First-principles data

ZrNi4Ga in F-43m, neutral V_Zr, supercell size: 24 atoms, reference: pure elements | DFT (PBEsol) | energy of formation 3.2 eV